First-principles data

tetragonal ordered Ta₀.₅Nb₀.₅(110) surface [P4₂/mmc, No. 131] by r2SCAN => surface energy per unit area 2.44 J/m2
monoclinic cesium rubidium platinum telluride Cs₅RbPtTe₂(101̄) surface [Pm, No. 6] by r²SCAN+rVV10 => surface energy per unit area 0.29 J/m2
monoclinic chromium ruthenium oxide Cr₃RuO₆(101̄) surface [C2, No. 5] by r2SCAN => surface energy per unit area 1.65 J/m2
orthorhombic Zr-Pd-Ag-Au compound ZrPdAgAu(010) surface [Pmn2₁, No. 31] by r2SCAN => surface energy per unit area 1.39 J/m2